Simulation summary

rev-vdW-DF2 gives Al(CH3CH(CH2)CH3)2(acac) adsorbed on Al-terminated RuAl(100) (acac: acetylacetonate) a d_min(C–Al), adsorbate C to surface Al of 2.21 Å, a d_min(O–Al), adsorbate O to surface Al of 1.92 Å, a longest Al–C bond in the adsorbed species of 2.00 Å, a longest C-C bond length in the adsorbate of 1.54 Å, a longest Al–O bond in the adsorbed species of 1.89 Å and a longest C–O bond in the adsorbed species of 1.48 Å.

rev-vdW-DF2 gives CH₃CHCH₂N(CH₃)CH₃ on the Al-terminated (001) surface of θ-phase CuAl₂ a d_min(C–Al), adsorbate C to surface Al of 2.05 Å, a d_min(N–Al), adsorbate N to surface Al of 2.15 Å, a longest C-C bond length in the adsorbate of 1.53 Å and a longest C–N bond in the adsorbed species of 1.50 Å.